First-principles data

Crystal	Case	Method	Remark	Result
Rh substituted at the Zr position in non-crystalline ZrB₂	site-averaged	r2SCAN	a learned potential made the glass	Bader effective charge of Rh, positive for electron loss -0.38 e; volume enclosed by the zero-flux surfaces around Rh 17.4 Å3; local magnetic moment of Rh 0.0 μ_B; d_NN of Rh 2.19 Å
bare Rh(111)	surface Rh atom (bonded to 9 Rh, and to S of the adsorbate; 0.1 Å above the adsorbate-free surface's top heavy atom; one of 3 alike) beside reacted SOCl2 (split into OS (on Rh) and 2 × Cl (on Rh)), coverage 1.01 per nm²	r2SCAN on r2SCAN+rVV10 geometries	other products may be lower	Rh Bader charge (ground state) 0.02 e; Bader charge on Rh in the core-hole state, including the charge of the hole -0.09 e; range of initial-state Rh 3d5/2 core-level shifts among like atoms (max − min) 0.08 eV